| Formula | Case | Theory | Remark | Result |
|---|---|---|---|---|
| amorphous In-Zn-O with In:Zn = 1:2 | O atom (bonded to 1 In and 3 Zn at 1.91 to 2.08 Å), defect-free, melt-quenched sample 7 | r2SCAN | such values missed their lab check; a learned potential made the glass | ¹⁷O C_Q -1.07 MHz; electric field gradient asymmetry parameter 0.46 |
| amorphous Ga-Zn-O with Ga:Zn = 2:1 | O atom (bonded to 3 Ga; 3.63 Å from the defect) at an O vacancy (charge +2; the missing O was bonded to 2 Ga and 1 Zn; nearest metals Zn at 2.2 Å, Ga at 2.9 Å, Ga at 3.4 Å, Ga at 3.4 Å and Zn at 3.4 Å) | r2SCAN | such values missed their lab check; a learned potential made the glass; includes a lasting rearrangement of the glass | ¹⁷O C_Q 5.96 MHz; electric field gradient asymmetry parameter 0.42 |
| amorphous In-Ga-O with In:Ga = 1:2 | O atom (bonded to 2 In and 1 Ga; 2.63 Å from the defect) at an O vacancy (charge +2; the missing O was bonded to 1 In and 2 Ga; nearest metals Ga at 1.8 Å, In at 2.1 Å, Ga at 2.6 Å, Ga at 3.2 Å and In at 3.3 Å) | r2SCAN | such values missed their lab check; a learned potential made the glass; includes a lasting rearrangement of the glass | ¹⁷O C_Q 4.51 MHz; electric field gradient asymmetry parameter 0.39 |
| amorphous oxide with a metal composition of In:Ga:Zn = 10:1:1 | O atom (bonded to 4 In; 2.94 Å from the defect) at an O vacancy (charge 0; the missing O was bonded to 4 In; nearest metals In at 1.7 Å, In at 2.0 Å, In at 2.5 Å, In at 2.9 Å and Zn at 3.7 Å) | LAK on r2SCAN geometries | such values missed their lab check; a learned potential made the glass | ¹⁷O C_Q -1.94 MHz |
| amorphous In-Ga-O with In:Ga = 1:1 | O atom (bonded to 2 In and 1 Ga at 1.80 to 2.10 Å), defect-free, melt-quenched sample 6 | r2SCAN | such values missed their lab check; a learned potential made the glass | ¹⁷O C_Q 3.76 MHz; electric field gradient asymmetry parameter 0.39 |
| amorphous oxide with a metal composition of In:Ga:Zn = 1:4:1 | O atom (bonded to 2 Ga and 1 Zn at 1.82 to 1.98 Å) (the lower in coupling of 2 such), defect-free, melt-quenched sample 3 | HSE06 on r2SCAN geometries | such values missed their lab check; a learned potential made the glass | ¹⁷O C_Q 5.55 MHz |
| amorphous In-Ga-O with In:Ga = 1:5 | O atom (bonded to 3 Ga; 3.52 Å from the defect) at an O vacancy (charge 0; the missing O was bonded to 1 In and 2 Ga; nearest metals In at 1.8 Å, Ga at 1.8 Å, Ga at 3.0 Å, Ga at 3.1 Å and Ga at 3.5 Å) | HSE06 on r2SCAN geometries | such values missed their lab check; a learned potential made the glass | ¹⁷O C_Q 6.00 MHz |
| amorphous In-Ga-O with In:Ga = 2:1 | O atom (bonded to 2 In and 1 Ga; to 3 In and 1 Ga without the defect; 1.57 Å from the defect) at an O vacancy holding two H (charge +2; as one H on metal and a hydroxyl; the missing O was bonded to 2 In and 2 Ga; nearest metals Ga at 1.8 Å, Ga at 1.9 Å, In at 2.7 Å, In at 3.2 Å and Ga at 3.5 Å) | HSE06 on r2SCAN geometries | such values missed their lab check; a learned potential made the glass; includes a lasting rearrangement of the glass | ¹⁷O C_Q 3.45 MHz |
| amorphous Ga-Zn-O with Ga:Zn = 1:5 | O atom (bonded to 4 Zn; 3.25 Å from the defect) at an O vacancy holding one H (charge -1; as H on metal; the missing O was bonded to 4 Zn; nearest metals Zn at 1.6 Å, Zn at 1.8 Å, Zn at 2.1 Å, Zn at 2.3 Å and Zn at 3.1 Å) | HSE06 on r2SCAN geometries | such values missed their lab check; a learned potential made the glass; it may ionize in a larger cell; metals trap two of the electrons, and in HSE06 such forms are almost never as stable as charge +1 | ¹⁷O C_Q 2.36 MHz |
| amorphous oxide with a metal composition of In:Ga:Zn = 2:3:1 | O atom (bonded to 2 In and 1 Ga; 3.92 Å from the defect) at interstitial H (charge -1; as H on metal; nearest metals In at 1.7 Å, In at 3.0 Å, Ga at 3.1 Å, Ga at 3.3 Å and Ga at 3.6 Å) | r2SCAN | such values missed their lab check; a learned potential made the glass; usually not the lowest form at this charge | ¹⁷O C_Q 4.84 MHz; electric field gradient asymmetry parameter 0.50 |
| amorphous Ga-Zn-O with Ga:Zn = 1:2 | O atom (bonded to 1 Ga and 2 Zn; 2.96 Å from the defect) at an O vacancy (charge 0; the missing O was bonded to 1 Ga and 3 Zn; nearest metals Zn at 1.7 Å, Zn at 1.8 Å, Zn at 1.9 Å, Ga at 3.0 Å and Zn at 3.2 Å) | LAK on r2SCAN geometries | such values missed their lab check; a learned potential made the glass; includes a lasting rearrangement of the glass | ¹⁷O C_Q 4.60 MHz |
| a-InGaZnO4 | O atom (bonded to 2 In, 1 Ga and 1 Zn; 2.90 Å from the defect) at interstitial H (charge -1; as H on metal; nearest metals Zn at 1.6 Å, In at 1.9 Å, Zn at 2.5 Å, Ga at 3.5 Å and Ga at 3.5 Å) | r2SCAN | such values missed their lab check; a learned potential made the glass; usually not the lowest form at this charge | ¹⁷O C_Q 1.68 MHz; electric field gradient asymmetry parameter 0.21 |
| amorphous oxide with a metal composition of In:Ga:Zn = 3:2:1 | O atom (bonded to 3 In and 1 Ga; 2.55 Å from the defect) at interstitial H (charge +1; as a hydroxyl; nearest metals Ga at 2.5 Å, In at 2.6 Å, Ga at 2.6 Å, In at 2.7 Å and In at 2.8 Å) | HSE06 on r2SCAN geometries | such values missed their lab check; a learned potential made the glass | ¹⁷O C_Q 2.27 MHz |
| amorphous In-Zn-O with In:Zn = 1:1 | O atom (bonded to 4 In; 2.63 Å from the defect) at an O vacancy holding two H (charge 0; as two H on metals; the missing O was bonded to 3 In and 1 Zn; nearest metals Zn at 1.9 Å, In at 2.1 Å, In at 2.2 Å, In at 2.8 Å and In at 3.0 Å) | LAK on r2SCAN geometries | such values missed their lab check; a learned potential made the glass | ¹⁷O C_Q 2.50 MHz |
| amorphous Ga-Zn-O with Ga:Zn = 1:1 | O atom (bonded to 1 Ga and 3 Zn; 3.08 Å from the defect) at interstitial H (charge -1; as a hydroxyl; nearest metals Ga at 2.3 Å, Zn at 2.4 Å, Zn at 2.6 Å, Zn at 2.7 Å and Zn at 2.9 Å) | LAK on r2SCAN geometries | such values missed their lab check; a learned potential made the glass; metals trap two of the electrons; the sign means little, as η is near 1 | ¹⁷O C_Q -1.60 MHz |
| amorphous oxide with a metal composition of In:Ga:Zn = 2:1:2 | O atom (bonded to 1 In and 2 Ga; 2.60 Å from the defect) at an O vacancy with one H 2.9 Å away (charge -1; as H on metal; the missing O was bonded to 2 Ga and 1 Zn; the metals nearest to the vacant site are In at 2.1 Å, In at 2.1 Å, Zn at 2.2 Å, Zn at 3.3 Å and Ga at 3.4 Å) | LAK on r2SCAN geometries | such values missed their lab check; a learned potential made the glass; it may ionize in a larger cell; metals trap two of the electrons, and in HSE06 such forms are almost never as stable as charge +1; includes a lasting rearrangement of the glass | ¹⁷O C_Q 4.55 MHz |
| a-In2O3 | O atom (bonded to 4 In; 2.78 Å from the defect) at an O vacancy holding one H (charge +1; as H on metal; the missing O was bonded to 4 In; nearest metals In at 2.3 Å, In at 2.4 Å, In at 2.5 Å, In at 2.5 Å and In at 3.0 Å) | LAK on r2SCAN geometries | such values missed their lab check; a learned potential made the glass | ¹⁷O C_Q 2.00 MHz |
| amorphous oxide with a metal composition of In:Ga:Zn = 4:1:1 | O atom (bonded to 2 In and 1 Ga; 3.62 Å from the defect) at interstitial H (charge -1; as a hydroxyl; nearest metals Zn at 2.4 Å, In at 2.7 Å, In at 3.1 Å, Ga at 3.1 Å and Ga at 3.2 Å) | r2SCAN | such values missed their lab check; a learned potential made the glass; it may ionize in a larger cell; metals trap two of the electrons, and in HSE06 such forms are almost never as stable as charge +1; includes a lasting rearrangement of the glass | ¹⁷O C_Q 4.33 MHz; electric field gradient asymmetry parameter 0.26 |
| amorphous oxide with a metal composition of In:Ga:Zn = 1:3:6 | O atom (bonded to 1 Ga and 3 Zn; 3.50 Å from the defect) at interstitial H (charge +1; as a hydroxyl; nearest metals Zn at 2.5 Å, Zn at 2.5 Å, Zn at 2.6 Å, Ga at 3.1 Å and In at 3.6 Å) | LAK on r2SCAN geometries | such values missed their lab check; a learned potential made the glass; includes a lasting rearrangement of the glass | ¹⁷O C_Q 2.13 MHz |
| amorphous oxide with a metal composition of In:Ga:Zn = 3:1:1 | O atom (bonded to 3 In and 1 Zn; 3.51 Å from the defect) at interstitial H (charge -1; as a hydroxyl; nearest metals Ga at 2.4 Å, In at 2.5 Å, In at 2.6 Å, Ga at 2.9 Å and In at 3.1 Å) | r2SCAN | such values missed their lab check; a learned potential made the glass; it may ionize in a larger cell; metals trap two of the electrons, and in HSE06 such forms are almost never as stable as charge +1; includes a lasting rearrangement of the glass | ¹⁷O C_Q 2.89 MHz; electric field gradient asymmetry parameter 0.46 |
| amorphous Ga-Zn oxide (Ga:Zn = 5:1) | O atom (bonded to 3 Ga; 3.30 Å from the defect) at an O vacancy holding two H (charge +2; as one H on metal and a hydroxyl; the missing O was bonded to 3 Ga; nearest metals Ga at 1.8 Å, Ga at 1.8 Å, Ga at 2.5 Å, Ga at 3.3 Å and Ga at 3.4 Å) | LAK on r2SCAN geometries | such values missed their lab check; a learned potential made the glass | ¹⁷O C_Q 6.13 MHz |
| amorphous In-Zn-O with In:Zn = 2:1 | O atom (bonded to 2 In and 2 Zn; 3.34 Å from the defect) at interstitial H (charge -1; as H on metal; nearest metals In at 2.0 Å, In at 2.1 Å, In at 2.8 Å, In at 3.0 Å and Zn at 3.0 Å) | r2SCAN | such values missed their lab check; a learned potential made the glass; usually not the lowest form at this charge; includes a lasting rearrangement of the glass | ¹⁷O C_Q 1.76 MHz; electric field gradient asymmetry parameter 0.83 |
| amorphous oxide with a metal composition of In:Ga:Zn = 2:1:1 | O atom (bonded to 1 In, 1 Ga and 2 Zn; 2.40 Å from the defect) at an O vacancy holding one H (charge -1; as H on metal; the missing O was bonded to 1 In, 1 Ga and 1 Zn; nearest metals Ga at 1.5 Å, In at 1.9 Å, Zn at 2.4 Å, Ga at 3.4 Å and Ga at 3.6 Å) | HSE06 on r2SCAN geometries | such values missed their lab check; a learned potential made the glass; it may ionize in a larger cell; metals trap two of the electrons, and in HSE06 such forms are almost never as stable as charge +1 | ¹⁷O C_Q 3.98 MHz |
| amorphous oxide with a metal composition of In:Ga:Zn = 5:1:6 | O atom (bonded to 3 In and 1 Ga; 3.04 Å from the defect) at an O vacancy (charge +2; the missing O was bonded to 3 In; nearest metals In at 2.1 Å, In at 2.3 Å, In at 2.4 Å, In at 3.0 Å and In at 3.2 Å) | LAK on r2SCAN geometries | such values missed their lab check; a learned potential made the glass | ¹⁷O C_Q -1.94 MHz |
| amorphous In-Ga-Zn oxide (In:Ga:Zn = 2:1:3) | O atom (bonded to 2 In and 2 Zn; 3.60 Å from the defect) at an O vacancy (charge +2; the missing O was bonded to 3 In and 1 Zn; nearest metals Zn at 2.1 Å, In at 2.2 Å, In at 2.4 Å, In at 2.6 Å and In at 3.5 Å) | HSE06 on r2SCAN geometries | such values missed their lab check; a learned potential made the glass; includes a lasting rearrangement of the glass; the sign means little, as η is near 1 | ¹⁷O C_Q -2.85 MHz |
| amorphous In-Zn-O with In:Zn = 5:1 | O atom (bonded to 3 In at 2.06 to 2.12 Å), defect-free, melt-quenched sample 7 | r2SCAN | such values missed their lab check; a learned potential made the glass | ¹⁷O C_Q 5.31 MHz; electric field gradient asymmetry parameter 0.32 |
| amorphous oxide with a metal composition of In:Ga:Zn = 1:1:2 | O atom (bonded to 2 Ga and 1 Zn; 3.02 Å from the defect) at an O vacancy holding one H (charge +1; as H on metal; the missing O was bonded to 2 Ga and 1 Zn; nearest metals Ga at 1.8 Å, Zn at 2.2 Å, Ga at 2.9 Å, Zn at 3.1 Å and Zn at 3.2 Å) | LAK on r2SCAN geometries | such values missed their lab check; a learned potential made the glass; includes a lasting rearrangement of the glass | ¹⁷O C_Q 3.58 MHz |
| amorphous oxide with a metal composition of In:Ga:Zn = 1:3:2 | O atom (bonded to 2 Ga and 1 Zn; 3.66 Å from the defect) at an O vacancy holding two H (charge +2; as one H on metal and a hydroxyl; the missing O was bonded to 2 Ga and 2 Zn; nearest metals Zn at 1.5 Å, Ga at 1.9 Å, Zn at 2.2 Å, Ga at 2.3 Å and Ga at 3.3 Å) | r2SCAN | such values missed their lab check; a learned potential made the glass | ¹⁷O C_Q 4.58 MHz; electric field gradient asymmetry parameter 0.30 |
| a-Ga2O3 | O atom (bonded to 3 Ga; 2.68 Å from the defect) at an O vacancy (charge +2; the missing O was bonded to 3 Ga; nearest metals Ga at 1.9 Å, Ga at 2.1 Å, Ga at 2.4 Å, Ga at 3.5 Å and Ga at 3.5 Å) | r2SCAN | such values missed their lab check; a learned potential made the glass | ¹⁷O C_Q 5.97 MHz; electric field gradient asymmetry parameter 0.59 |
| amorphous oxide with a metal composition of In:Ga:Zn = 1:2:1 | O atom (bonded to 1 In, 2 Ga and 1 Zn; 3.84 Å from the defect) at an O vacancy (charge +2; the missing O was bonded to 1 In and 2 Zn; nearest metals Zn at 2.0 Å, In at 2.0 Å, Zn at 2.1 Å, Ga at 3.5 Å and In at 3.7 Å) | HSE06 on r2SCAN geometries | such values missed their lab check; a learned potential made the glass; includes a lasting rearrangement of the glass | ¹⁷O C_Q -2.91 MHz |